Calculated properties

alpha-Sr3(PO4)2 / PBE / net magnetic moment μ: 0.0 μB per atom
La2FeAlO6 [R-3] / r²SCAN / largest atomic magnetic moment: 3.91 μB / magnetic polarization J: 0.00 T / energetic preference for ferromagnetism over the lowest-lying alternative ordering: -17.4 meV per magnetic atom